formula & space group & experiment & functional & result \\
\hline
C₆N₄ & Pm-3m, #221 & - & rVV10 & mean atomic volume 6.7 Å³ per atom \\
Ca2Nb2O7 & P21 & refractive index 2.16 (single crystal, middle principal value) & r²SCAN+D3(BJ)-ATM & lowest zone-centre optic mode frequency (negative when imaginary) 62.54 1/cm; mean clamped-ion dielectric constant 4.477; mean long-wavelength refractive index 2.116 \\
CaCoNi₂Ga₄ & R-3m, #166 & - & r²SCAN & calculated band gap 0.00 eV \\
KCd₂Hg₂P₃ & R-3m, #166 & - & GGA-PBEsol & mean atomic volume 24.2 Å³ per atom \\